{"formula": "hexagonal BaO4Tm2", "sg": "P-6", "case": "H interstitial", "xc": "derived from the study of a defect (r²SCAN, against HSE06's band edges), and from the study of self-trapping (r²SCAN, with the carrier's self-interaction removed)", "energy change on substituting a proton for a hole [eV]": -1.00}
{"formula": "Ga2Ge2O7", "sg": "P-1", "case": "interstitial H", "xc": "derived from the study of a defect (r²SCAN, against HSE06's band edges), and from the study of self-trapping (r²SCAN, with the carrier's self-interaction removed)", "energy change on substituting a proton for a hole [eV]": -1.28}